r2SCAN-D4//PBE0-D3(BJ) run on the gas-phase reaction ZrCp(OtBu)3 → ZrCp(OtBu)2 + OtBu (remark: not checked against measurements) finished: BDE at 298 K = 432.3 kJ mol⁻¹
PBE0-D3(BJ) run on gas-phase reaction Zr(CF3)Cl3 → ZrCl3 + CF3 (remark: not checked against measurements) finished: BDE at 298 K = 255.3 kJ mol⁻¹, molar reaction entropy Δ_rS_m at 298 K and 1 bar = 168 J/(mol K)
PBE0-D3(BJ) run on gas-phase reaction TaF3(OH)2 → TaF2(OH)2 + F finished: BDE at 298 K = 572.0 kJ mol⁻¹, molar reaction entropy Δ_rS_m at 298 K and 1 bar = 141 J/(mol K)
ωB97M(2)//PBE0-D3(BJ) run on gas-phase reaction AuCl(NH3) → AuCl + NH3 (remark: this method missed its lab check) finished: BDE at 298 K = 195.1 kJ mol⁻¹
ωB97M-V//PBE0-D3(BJ) run on gas-phase reaction SbH2(OiPr) → SbH2 + OiPr (remark: not checked against measurements) finished: BDE at 298 K = 269.2 kJ mol⁻¹, free energy change ΔG for the reaction at 298 K, 1 bar = 220 kJ mol⁻¹, free energy change ΔG for the reaction at 500 K, 1 bar = 186 kJ mol⁻¹, free energy change ΔG for the reaction at 700 K, 1 bar = 152 kJ mol⁻¹
CCSD(T)//PBE0-D3(BJ) run on the gas-phase reaction S(OH)2 → S(OH) + OH (remark: not checked against measurements) finished: BDE at 298 K = 305.5 kJ mol⁻¹
ωB97M(2)//PBE0-D3(BJ) run on gas-phase reaction GeH2(thf) → GeH2 + THF, thf: tetrahydrofuran (remark: not checked against measurements) finished: BDE at 298 K = 78.1 kJ mol⁻¹
PBE0-D3(BJ) run on gas-phase reaction MgCp(NHtBu) → MgCp + NHtBu (remark: not checked against measurements) finished: BDE at 298 K = 303.3 kJ mol⁻¹, molar reaction entropy Δ_rS_m at 298 K and 1 bar = 163 J/(mol K)
CCSD(T)//PBE0-D3(BJ) run on gas-phase reaction MoBr3 → MoBr2 + Br finished: BDE at 298 K = 319.7 kJ mol⁻¹
CCSD(T)//PBE0-D3(BJ) run on gas-phase reaction SiCl2(py) → SiCl2 + pyridine, py: pyridine (remark: not checked against measurements) finished: BDE at 298 K = 99.5 kJ mol⁻¹
ωB97M-V//PBE0-D3(BJ) in PySCF run on gas-phase reaction RhI2 → RhI + I (remark: not checked against measurements; a ground state's spin is unsure; spin-orbit coupling is treated only roughly) finished: BDE at 298 K = 159.1 kJ mol⁻¹
CCSD(T)//PBE0-D3(BJ) run on gas-phase reaction Pd(PMe3)3 → Pd(PMe3)2 + PMe3 (remark: not checked against measurements) finished: BDE at 298 K = 79.7 kJ mol⁻¹
ωB97M-V//PBE0-D3(BJ) run on the gas-phase reaction AgH → Ag + H (remark: not checked against measurements) finished: BDE at 298 K = 234.6 kJ mol⁻¹, free energy change ΔG for the reaction at 298 K, 1 bar = 210 kJ mol⁻¹, free energy change ΔG for the reaction at 500 K, 1 bar = 192 kJ mol⁻¹, free energy change ΔG for the reaction at 700 K, 1 bar = 174 kJ mol⁻¹
ωB97M-V//PBE0-D3(BJ) run on the gas-phase reaction Hf(NMe2)3(NEtMe) → Hf(NMe2)2(NEtMe) + NMe2 (remark: not checked against measurements) finished: BDE at 298 K = 399.3 kJ mol⁻¹, free energy change ΔG for the reaction at 298 K, 1 bar = 339 kJ mol⁻¹, free energy change ΔG for the reaction at 500 K, 1 bar = 298 kJ mol⁻¹, free energy change ΔG for the reaction at 700 K, 1 bar = 258 kJ mol⁻¹
ωB97M(2)//PBE0-D3(BJ) run on gas-phase reaction SnCl(NMe2)3 → Sn(NMe2)3 + Cl finished: BDE at 298 K = 376.1 kJ mol⁻¹
CCSD(T)//PBE0-D3(BJ) run on gas-phase reaction Pd(MeCp)(allyl) → Pd(MeCp) + allyl (remark: not checked against measurements; the program warned about an electronic state) finished: BDE at 298 K = 331.6 kJ mol⁻¹